DFT-r2SCAN run on Au₂ZrHf₃ [P4mm] finished: B0 = 138 GPa
DFT-r2SCAN run on Ba4Rh3NbO12 [R-3m] finished: 11 component of the elastic stiffness tensor in Voigt notation = 230 GPa, 12 component of the elastic stiffness tensor in Voigt notation = 82.0 GPa, 13 component of the elastic stiffness tensor in Voigt notation = 90.1 GPa, 33 component of the elastic stiffness tensor in Voigt notation = 270 GPa, 44 component of the elastic stiffness tensor in Voigt notation = 43.8 GPa, 14 component of the elastic stiffness tensor in Voigt notation = 1.3 GPa
r2SCAN+U shifted to the HSE06 gap run on RbFeInF6 [C2] finished: threshold energy for direct absorption of 1 per micrometer = 6.02 eV, computed E_onset − Eg = 3.23 eV, threshold energy for direct absorption of 10 per micrometer = 7.57 eV, absorption coefficient at 589 nm from direct transitions = 0.00 per μm, ideal solar cell efficiency η (thickness L = 0.5 μm, direct absorption) = 0.3 %
r2SCAN+U run on Sc₂Co₂O₇ [I4₁/a] finished: site-averaged Co spin moment (incl. induced contributions) = 1 Bohr magnetons